compound, space group, case, functional, result
Ta2W3, P4/mmm, -, DFT-HSE06, electronic density of states near the Fermi level (within about 0.2 eV) 0.508 states/eV per atom
2H-BaNiO3, -, "Sc dopant on a Ni site (ScNi), on 1 of 6 sublattice sites", DFT-r2SCAN, total spin moment per cell 1 μ_B; maximum spin magnetic moment on a single atom 0.089 μ_B